compound	space group	case	functional	fractional contribution of the wave-like channel to κ<sub>ph</sub> at room temperature from the BTE using a machine-learning potential (MLP) [%]	fraction of the scattering of heat-carrying phonons arising from four-phonon (4ph) processes at room temperature in a Boltzmann transport calculation with a machine learning interatomic potential (MLIP) [%]	κ-weighted median phonon MFP (MLIP, BTE, 300 K) [nm]	a-axis lattice thermal conductivity at room temperature (BTE, machine-learned potential) [W/(m K)]	lattice contribution to the thermal conductivity along b at room temperature (Boltzmann transport, ML interatomic potential) [W/(m K)]	c-axis lattice thermal conductivity at room temperature from the Boltzmann transport equation with a machine-learned potential [W/(m K)]
O<sub>5</sub>PTa	No. 85	temperature: 300	Boltzmann equation in PET-MAD, on a structure that the potential relaxed and DFT didn't	3.00	11.0	18.2	8.05	8.05	6.40